Computed values

1. diplatinum silicide (112)/yttrium dititanate (110) interface: r2SCAN+rVV10 (remark: this method failed a lab check: work of separation) W_sep 1.10 J/m^2
2. yttrium scandate (001)/gallium arsenide (110) interface: r2SCAN+rVV10 W_sep 1.48 J/m^2, minimum atom–atom distance between film and substrate 1.94 Å, interfacial dipole energy -0.95 eV